Calculated properties

Q: What does HISS give for V_Si with 3 H atoms added, near the interface of Si2N2O on Si(001) (3.5 Å from interface 1 on the Si side) (remark: one site in one model; a nearby site is lower; a lower state of another sort isn't counted; a broken-symmetry spin state; includes a wider rearrangement of the stack; not checked against measurements)?
A: The Eb relative to 3 isolated H atoms (Eb > 0 if bound), EF at the conduction band minimum of Si is 10.20 eV.